Computed values

We ran B3LYP-D4/C-PCM on the second intermediate in the aqueous cleavage of the Si-O bond of Si(OH)2-O in the ring Si(OH)2O(Si(OH)2O)3 (a cluster model of SiO2) by HF (3 further explicit waters, etchant at 1 mol/L, associative path; at this point: adduct) and found that its Si–O distance to the leaving group is 1.730 angstrom, its new Si–F bond length is 1.750 angstrom and its angle between the newly bound group and the leaving group at the reaction center is 175 deg. We ran B3LYP-D4/C-PCM on the fifth intermediate in the aqueous cleavage of the Si-O bond of SiF3-OSiH3 (a cluster model of SiO2) by water (helped by F⁻) (3 further explicit waters, etchant at 1 mol/L, associative path; at this point: adduct) and found that its Si–O distance to the leaving group is 1.913 angstrom. When TS1 for aqueous HF-assisted Si–O hydrolysis of the SiO₂ model cluster Si(OH)₃-OSiH₃ (3 further explicit waters, etchant at 1 mol/L, associative path; at this point: Si-O forms) is calculated with B3LYP-D4/C-PCM, the Si–O distance to the leaving group is 1.667 angstrom, the magnitude of the imaginary vibrational frequency is 128 cm-1, the interatomic distance r(Si-O) for the developing bond is 2.258 angstrom and the angle θ between the incipient bond and the bond to the leaving group (LG) is 177 deg. When the second transition state in the aqueous cleavage of the Si-O bond of Si(NH2)2(OH)-OSiH3 (a cluster model of silicon oxynitride) by H3PO4 (3 further explicit waters, etchant at 1 mol/L, associative path; at this point: 2 H transfers) is calculated with B3LYP-D4/C-PCM, the Si–O distance to the leaving group is 1.662 angstrom and the magnitude of the imaginary vibrational frequency is 571 cm-1. When the second transition state in the aqueous cleavage of the Si-O bond of Si(CH3)3-OSiH3 (a cluster model of a low-k organosilicate) by water (helped by H2SO4) (3 further explicit waters, etchant at 1 mol/L, its parts already together, associative path; at this point: Si-O breaks and H transfer) is calculated with B3LYP-D4/C-PCM, the Si–O distance to the leaving group is 2.288 angstrom and the magnitude of the imaginary vibrational frequency is 66 cm-1. When the third transition state in the aqueous cleavage of the Si-O bond of Si(OH)F2-OSiH3 (a cluster model of SiO2) by H3PO4 (3 further explicit waters, etchant at 1 mol/L, associative path; at this point: Si-O breaks) is calculated with B3LYP-D4/C-PCM, the Si–O distance to the leaving group is 2.300 angstrom and the magnitude of the imaginary vibrational frequency is 159 cm-1. When TS2 (Si–O bond cleavage, SiO₂ model cluster Si(OSiH₃)₂Cl-OSiH₃, aqueous F⁻ etchant) (3 further explicit waters, etchant at 1 mol/L, associative path; at this point: Si-O breaks) is calculated with B3LYP-D4/C-PCM, the Si–O distance to the leaving group is 2.696 angstrom and the magnitude of the imaginary vibrational frequency is 81 cm-1. We ran ωB97X-D3(BJ) on an intermediate of the gas-phase ligand exchange Pt(acac)2 + SiH2Cl2 → Pt(acac)Cl + SiH2ClOC(CH3)(CHC(CH3)(O)) (singlet, with both the old and the new bonds; acac: acetylacetonate) and found that its d(Si–O) for the bond formed by the reaction is 1.79 angstrom and its Si-O Mayer bond order (bond formed by the reaction) is 0.98.